CoMgNi (Amm2) by r2SCAN -> minimum anti-site pair energy 0.12 eV
La3ZrSb5 (P63/mcm) by r²SCAN+rVV10 -> minimum anti-site pair energy 2.67 eV
AsSc3Se2 (Immm) by r²SCAN+rVV10 -> minimum anti-site pair energy 9.72 eV
AlCa2Pt2 (C2/c) by r2SCAN -> minimum anti-site pair energy 1.86 eV